Simulation summary

1. clean surface of amorphous HfO2, reaction Hf(hfac)4* + 4 H* (on O) → Hf vacancy holding 4 H + Hf(hfac)4(g) at a top Hf atom (originally bonded to 5 O), 1.19 nm² supercell: r²SCAN+rVV10 (remark: not checked against measurements; a state may be metastable; crowded by its periodic images; one patch of a glass that a learned potential made) etch product desorption energy 2.79 eV
2. LaF3(0001), reaction LaBr3* → La vacancy + LaBr3(g) at a top La atom (originally bonded to 9 F), 1.33 nm² supercell: r²SCAN+rVV10 (remark: not checked against measurements) etch product desorption energy 6.89 eV
3. NiCl2(10-14), reaction Ni(NMe2)2* → Ni vacancy + Ni(NMe2)2(g) at a top Ni atom (originally bonded to 5 Cl), 1.44 nm² supercell: r²SCAN+rVV10 (remark: not checked against measurements; its electronic state is in doubt) etch product desorption energy 3.60 eV
4. HfF4(100) with one added HfF4 unit, reaction HfCl4* → HfCl4(g) at the added Hf atom (originally bonded to 6 F), 1.52 nm² cell: HSE06-D3(BJ)//r²SCAN+rVV10 (remark: not checked against measurements; a state may be metastable) etch product desorption energy 1.41 eV
5. HfF4(100), reaction Hf(C2H5)* + 3 F* → Hf vacancy + HfF3(C2H5)(g) at a top Hf atom (originally bonded to 6 F), 1.52 nm² supercell: r²SCAN+rVV10 (remark: not checked against measurements) etch product desorption energy 3.82 eV
6. fluorinated α-Al2O3(0001), with 15.3 F per nm², reaction Al(OCH3)* + 2 F* → Al vacancy + AlF2(OCH3)(g) at a top Al atom (originally bonded to 3 O and 3 F), 1.37 nm² cell: ωB97M-V//r²SCAN+rVV10 (remark: not checked against measurements) etch product desorption energy 5.05 eV
7. GaF3(01-12) carrying one additional GaF3 formula unit, reaction GaCl2* + F* → GaFCl2(g) at the added Ga atom (originally bonded to 6 F), 2.01 nm² supercell: r²SCAN+rVV10 (remark: not checked against measurements) etch product desorption energy 2.65 eV
8. InF3(01-12), reaction In(acac)* + 2 F* → In vacancy + InF2(acac)(g) at a top In atom (originally bonded to 6 F), 1.17 nm² supercell: HSE06-D3(BJ)//r²SCAN+rVV10 (remark: not checked against measurements) etch product desorption energy 4.33 eV
9. adatom on Cu(111), reaction Cu(HCOO)* → Cu(HCOO)(g) at the added Cu atom (originally bonded to 3 Cu), 1.37 nm² supercell: RPBE//r²SCAN+rVV10 (remark: not checked against measurements) etch product desorption energy 1.98 eV
10. MgF2(110), reaction Mg(CO)2* + 2 F* → Mg vacancy + MgF2(CO)2(g) at a top Mg atom (originally bonded to 5 F), 1.58 nm² cell: RPBE//r²SCAN+rVV10 (remark: not checked against measurements; a state may be metastable) etch product desorption energy 2.21 eV
11. fluorinated wurtzite ZnO(10-10), with 11.9 F per nm², reaction Zn(acac)2* → Zn vacancy + Zn(acac)2(g) at a top Zn atom (originally bonded to 4 F and 1 O), 1.34 nm² cell: ωB97M-V//r²SCAN+rVV10 (remark: not checked against measurements; crowded by its periodic images; the surface is metastable, as it has a lower form) etch product desorption energy 3.05 eV
12. β-ZrF4(100) surface, reaction Zr(OiPr)3* + F* → Zr vacancy + ZrF(OiPr)3(g) at a top Zr atom (originally bonded to 6 F), 1.54 nm² supercell: rev-vdW-DF2//r²SCAN+rVV10 (remark: not checked against measurements; a state may be metastable) etch product desorption energy 3.03 eV